First-principles data

Compound, Symmetry, Case, Theory, Mean electron mass [m_e]
RbCuF6, "R-3m, #166", using the RbAgF6 cell parameters, LDA, 3.98
CS2, "Pbcn, #60", P = 2 GPa, rVV10, 0.98